First-principles data

According to r²SCAN, a Ta–C defect pair (Ta(Hf)–C(O)) in polar orthorhombic HfO2 (Pca21) (charge state -3, 4-fold coordinated O site, C1 symmetry) has a bond length C-Ta (at the defect) of 1.971 Å and a net spin moment of 0 μB. At the DD-r2SCAN level, an oxygen divacancy (V(O)–V(O)) in alpha-quartz SiO2 (μ_tot(q = 0) = 0 μB, μ_tot(q = -1) = 1 μB, q = 0 in a metastable atomic configuration) shows a mass-weighted displacement ΔQ between the charge states (0/-1) of 4.01 amu^½ Å and a largest displacement of an atom between the charge states (0/-1) of 0.38 Å.